| Formula | System | Theory | Remark | Ns↑ − Ns↓ in the atom's PAW sphere [electrons] | p-orbital spin population in the atom's PAW sphere [electrons] | net spin of d character in the atom's projector augmented-wave sphere [electrons] |
|---|---|---|---|---|---|---|
| amorphous InGaZnO4 of low density (5.24 g/cm³) | In atom (neighbours O at 2.07, 2.11, 2.22, 2.22 and 2.29 Å; nearest metal Ga at 2.79 Å; 5.17 Å from the defect) at an O vacancy (charge +1; the missing O was bonded to 1 In, 1 Ga and 1 Zn; nearest metals Ga at 1.6 Å, Zn at 2.4 Å, In at 3.3 Å, Zn at 3.3 Å and Zn at 3.4 Å) | LAK on r²SCAN geometries | a learned potential made the glass; this form is never the stable one in HSE06 | 0.002 | 0.001 | 0.000 |